Computed values

With r2SCAN, we obtain for InRh5Mg2Si2 (P4/mbm, #127) an unscreened plasma energy of the conduction electrons of 3.92 eV, a minimum Drude plasma frequency over polarization directions of 2.27 eV, a lowest plasmon energy of 18.51 eV, a −ε1/ε2 at 633 nm of 0.22, an absorptance averaged over the solar spectrum in the opaque limit of 42 % and a visible light transmission (VLT) through a 10 nm film of 31 %.
Calculations on AcNiSi3 (I4mm) with r2SCAN yield an unscreened plasma energy of the conduction electrons of 4.68 eV, a minimum Drude plasma frequency over polarization directions of 2.42 eV, a lowest plasmon energy of 15.18 eV, an absorptance averaged over the solar spectrum in the opaque limit of 42 %, a visible light transmission (VLT) through a 10 nm film of 18 % and a spectral extent of optical hyperbolicity of 0.00 eV.
Calculations on Ga2ZnFeBa (P4/mmm, #123) with r2SCAN yield an unscreened plasma energy of the conduction electrons of 1.64 eV, a minimum Drude plasma frequency over polarization directions of 1.48 eV, a lowest plasmon energy of 12.00 eV, an absorptance averaged over the solar spectrum in the opaque limit of 50 %, a visible light transmission (VLT) through a 10 nm film of 23 % and a spectral extent of optical hyperbolicity of 0.00 eV.
With r2SCAN, we obtain for ZnPt4Ca2Sb3 (P-4m2, #115) an unscreened plasma energy of the conduction electrons of 4.50 eV, a minimum Drude plasma frequency over polarization directions of 4.05 eV, a lowest plasmon energy of 13.59 eV, a −ε1/ε2 at 633 nm of 0.31, an absorptance averaged over the solar spectrum in the opaque limit of 43 % and a visible light transmission (VLT) through a 10 nm film of 39 %.
Calculations on LaPd2As2 (P4/nmm) with r2SCAN yield an unscreened plasma energy of the conduction electrons of 3.92 eV, a minimum Drude plasma frequency over polarization directions of 2.83 eV, a lowest plasmon energy of 13.39 eV, an absorptance averaged over the solar spectrum in the opaque limit of 46 %, a visible light transmission (VLT) through a 10 nm film of 32 % and a spectral extent of optical hyperbolicity of 0.00 eV.
With r2SCAN, we obtain for LuNi2Si2 (I4/mmm) an unscreened plasma energy of the conduction electrons of 5.21 eV, a minimum Drude plasma frequency over polarization directions of 4.67 eV, a lowest plasmon energy of 17.49 eV, a −ε1/ε2 at 633 nm of 0.25, an absorptance averaged over the solar spectrum in the opaque limit of 41 % and a visible light transmission (VLT) through a 10 nm film of 41 %.
With r2SCAN, we obtain for NiYSi (Pnma, #62) an unscreened plasma energy of the conduction electrons of 3.47 eV, a minimum Drude plasma frequency over polarization directions of 2.85 eV, a lowest plasmon energy of 15.90 eV, an absorptance averaged over the solar spectrum in the opaque limit of 51 %, a visible light transmission (VLT) through a 10 nm film of 32 % and a spectral extent of optical hyperbolicity of 0.00 eV.
Calculations on MoNiAu2 (P4mm) with r2SCAN yield an unscreened plasma energy of the conduction electrons of 5.13 eV, a minimum Drude plasma frequency over polarization directions of 4.29 eV, a lowest plasmon energy of 23.74 eV, a −ε1/ε2 at 633 nm of 0.40, an absorptance averaged over the solar spectrum in the opaque limit of 33 % and a visible light transmission (VLT) through a 10 nm film of 20 %.
With r2SCAN, we obtain for Y2Ca (I4/mmm, #139) an unscreened plasma energy of the conduction electrons of 2.38 eV, a minimum Drude plasma frequency over polarization directions of 1.68 eV, a lowest plasmon energy of 10.27 eV, a −ε1/ε2 at 633 nm of 0.43, an absorptance averaged over the solar spectrum in the opaque limit of 41 % and a visible light transmission (VLT) through a 10 nm film of 34 %.
Calculations on Na4P3 (Cmcm, #63) with r2SCAN yield an unscreened plasma energy of the conduction electrons of 1.98 eV, a minimum Drude plasma frequency over polarization directions of 0.40 eV, a lowest plasmon energy of 1.52 eV, a threshold photon energy ħω_ib for interband absorption of 1.02 eV, a width Δ(ħω) of the transparency band above the plasmon of 1.62 eV and an absorptance averaged over the solar spectrum in the opaque limit of 73 %.
With r2SCAN, we obtain for Zn2CuY3 (Cmmm, #65) an unscreened plasma energy of the conduction electrons of 4.03 eV, a minimum Drude plasma frequency over polarization directions of 3.88 eV, a lowest plasmon energy of 12.40 eV, an absorptance averaged over the solar spectrum in the opaque limit of 46 %, a visible light transmission (VLT) through a 10 nm film of 33 % and a spectral extent of optical hyperbolicity of 0.00 eV.
With r2SCAN, we obtain for Sn2Mg3La (C2/m, #12) an unscreened plasma energy of the conduction electrons of 2.79 eV, a minimum Drude plasma frequency over polarization directions of 2.30 eV, a lowest plasmon energy of 12.22 eV, an absorptance averaged over the solar spectrum in the opaque limit of 43 %, a visible light transmission (VLT) through a 10 nm film of 18 % and a spectral extent of optical hyperbolicity of 0.00 eV.
With r2SCAN+rVV10, we obtain for ZnLa5Se4 (I4/m, #87) an unscreened plasma energy of the conduction electrons of 2.19 eV, a minimum Drude plasma frequency over polarization directions of 2.05 eV, a lowest plasmon energy of 11.54 eV, a −ε1/ε2 at 633 nm of 0.36, an absorptance averaged over the solar spectrum in the opaque limit of 53 % and a visible light transmission (VLT) through a 10 nm film of 63 %.
With r2SCAN, we obtain for pyrite-type PdN2 an unscreened plasma energy of the conduction electrons of 1.63 eV, a lowest plasmon energy of 6.59 eV, a −ε1/ε2 at 633 nm of 0.78, an absorptance averaged over the solar spectrum in the opaque limit of 31 %, a visible light transmission (VLT) through a 10 nm film of 37 % and a mean imaginary part of the interband dielectric function from 800 to 2500 nm of 70.
Calculations on BiGa5 (Cmmm, #65) with r2SCAN yield an unscreened plasma energy of the conduction electrons of 9.06 eV, a minimum Drude plasma frequency over polarization directions of 8.63 eV, a lowest plasmon energy of 13.55 eV, a −ε1/ε2 at 633 nm of 1.6, an absorptance averaged over the solar spectrum in the opaque limit of 14 % and a visible light transmission (VLT) through a 10 nm film of 12 %.
Calculations on Ru (R-3m) with r2SCAN yield an unscreened plasma energy of the conduction electrons of 7.75 eV, a minimum Drude plasma frequency over polarization directions of 5.60 eV, a lowest plasmon energy of 10.49 eV, a −ε1/ε2 at 633 nm of 0.12, an absorptance averaged over the solar spectrum in the opaque limit of 25 % and a visible light transmission (VLT) through a 10 nm film of 5 %.
With r2SCAN, we obtain for Hf2PdPt5 (Pbam) an unscreened plasma energy of the conduction electrons of 2.38 eV, a lowest plasmon energy of 22.72 eV, a threshold photon energy ħω_ib for interband absorption of 0.85 eV, an absorptance averaged over the solar spectrum in the opaque limit of 45 %, a visible light transmission (VLT) through a 10 nm film of 12 % and a spectral extent of optical hyperbolicity of 0.00 eV.
With r2SCAN, we obtain for RhBaP (Cmce, #64) an unscreened plasma energy of the conduction electrons of 2.39 eV, a minimum Drude plasma frequency over polarization directions of 1.61 eV, a lowest plasmon energy of 11.58 eV, a −ε1/ε2 at 633 nm of 0.12, an absorptance averaged over the solar spectrum in the opaque limit of 57 % and a visible light transmission (VLT) through a 10 nm film of 45 %.
With r2SCAN, we obtain for Ru5Sc2B4 (Pbam, #55) an unscreened plasma energy of the conduction electrons of 2.18 eV, a minimum Drude plasma frequency over polarization directions of 1.37 eV, a lowest plasmon energy of 23.12 eV, an absorptance averaged over the solar spectrum in the opaque limit of 50 %, a visible light transmission (VLT) through a 10 nm film of 18 % and a spectral extent of optical hyperbolicity of 0.04 eV.
With r2SCAN, we obtain for VB3 (C2/m) an unscreened plasma energy of the conduction electrons of 3.10 eV, a minimum Drude plasma frequency over polarization directions of 2.27 eV, an absorptance averaged over the solar spectrum in the opaque limit of 46 %, a visible light transmission (VLT) through a 10 nm film of 20 %, a spectral extent of optical hyperbolicity of 0.00 eV and a mean imaginary part of the interband dielectric function from 800 to 2500 nm of 28.
Calculations on AlCo8 (I4/mmm, #139) with r2SCAN yield an unscreened plasma energy of the conduction electrons of 5.43 eV, a minimum Drude plasma frequency over polarization directions of 5.08 eV, a lowest plasmon energy of 12.95 eV, a −ε1/ε2 at 633 nm of 0.45, an absorptance averaged over the solar spectrum in the opaque limit of 31 % and a visible light transmission (VLT) through a 10 nm film of 21 %.
With r2SCAN, we obtain for InAu4Ge (C2/m, #12) an unscreened plasma energy of the conduction electrons of 4.40 eV, a minimum Drude plasma frequency over polarization directions of 3.44 eV, a lowest plasmon energy of 10.49 eV, a −ε1/ε2 at 633 nm of 0.62, an absorptance averaged over the solar spectrum in the opaque limit of 30 % and a visible light transmission (VLT) through a 10 nm film of 21 %.
Calculations on Pt3IrS8 (R-3m) with r2SCAN+rVV10 yield an unscreened plasma energy of the conduction electrons of 1.87 eV, a minimum Drude plasma frequency over polarization directions of 1.47 eV, a lowest plasmon energy of 21.85 eV, an absorptance averaged over the solar spectrum in the opaque limit of 64 %, a visible light transmission (VLT) through a 10 nm film of 35 % and a spectral extent of optical hyperbolicity of 0.00 eV.
With r2SCAN, we obtain for Hf3Mn2In (P4/mmm) an unscreened plasma energy of the conduction electrons of 2.85 eV, a minimum Drude plasma frequency over polarization directions of 1.68 eV, a lowest plasmon energy of 15.32 eV, an absorptance averaged over the solar spectrum in the opaque limit of 47 %, a visible light transmission (VLT) through a 10 nm film of 16 % and a spectral extent of optical hyperbolicity of 0.06 eV.
Calculations on AlGaAu2 (R3m, #160) with r2SCAN yield an unscreened plasma energy of the conduction electrons of 7.81 eV, a minimum Drude plasma frequency over polarization directions of 7.70 eV, a lowest plasmon energy of 11.75 eV, a −ε1/ε2 at 633 nm of 1.2, an absorptance averaged over the solar spectrum in the opaque limit of 21 % and a visible light transmission (VLT) through a 10 nm film of 19 %.
Calculations on La6P2TeS3 (C2/m) with r2SCAN+rVV10 yield an unscreened plasma energy of the conduction electrons of 3.46 eV, a minimum Drude plasma frequency over polarization directions of 2.96 eV, a lowest plasmon energy of 1.74 eV, a width Δ(ħω) of the transparency band above the plasmon of 0.00 eV, an absorptance averaged over the solar spectrum in the opaque limit of 53 % and a visible light transmission (VLT) through a 10 nm film of 78 %.
With r2SCAN, we obtain for ZnPd3Sb8 (R-3, #148) an unscreened plasma energy of the conduction electrons of 3.87 eV, a lowest plasmon energy of 15.72 eV, an absorptance averaged over the solar spectrum in the opaque limit of 37 %, a visible light transmission (VLT) through a 10 nm film of 13 %, a spectral extent of optical hyperbolicity of 0.00 eV and a mean imaginary part of the interband dielectric function from 800 to 2500 nm of 41.
With r2SCAN, we obtain for PdRh5Ti3 (P63/mcm, #193) an unscreened plasma energy of the conduction electrons of 3.14 eV, a minimum Drude plasma frequency over polarization directions of 2.77 eV, a lowest plasmon energy of 9.96 eV, an absorptance averaged over the solar spectrum in the opaque limit of 41 %, a visible light transmission (VLT) through a 10 nm film of 10 % and a spectral extent of optical hyperbolicity of 0.00 eV.
Calculations on Zn5Pt6Zr (Cmmm, #65) with r2SCAN yield an unscreened plasma energy of the conduction electrons of 4.98 eV, a minimum Drude plasma frequency over polarization directions of 3.21 eV, an absorptance averaged over the solar spectrum in the opaque limit of 41 %, a visible light transmission (VLT) through a 10 nm film of 21 %, a spectral extent of optical hyperbolicity of 0.00 eV and a mean imaginary part of the interband dielectric function from 800 to 2500 nm of 31.
Calculations on PtSc4Ge3 (Pmm2, #25) with r2SCAN yield an unscreened plasma energy of the conduction electrons of 2.99 eV, a minimum Drude plasma frequency over polarization directions of 1.85 eV, a lowest plasmon energy of 15.43 eV, a −ε1/ε2 at 633 nm of 0.02, an absorptance averaged over the solar spectrum in the opaque limit of 47 % and a visible light transmission (VLT) through a 10 nm film of 31 %.
Calculations on Sn2Ag2Mg2La (R-3m, #166) with r2SCAN yield an unscreened plasma energy of the conduction electrons of 4.01 eV, a minimum Drude plasma frequency over polarization directions of 3.95 eV, a lowest plasmon energy of 11.98 eV, an absorptance averaged over the solar spectrum in the opaque limit of 49 %, a visible light transmission (VLT) through a 10 nm film of 22 % and a spectral extent of optical hyperbolicity of 0.00 eV.
With r2SCAN, we obtain for Pd16Se7 (I-43m) an unscreened plasma energy of the conduction electrons of 2.01 eV, a lowest plasmon energy of 15.73 eV, a −ε1/ε2 at 633 nm of 0.10, an absorptance averaged over the solar spectrum in the opaque limit of 46 %, a visible light transmission (VLT) through a 10 nm film of 35 % and a mean imaginary part of the interband dielectric function from 800 to 2500 nm of 35.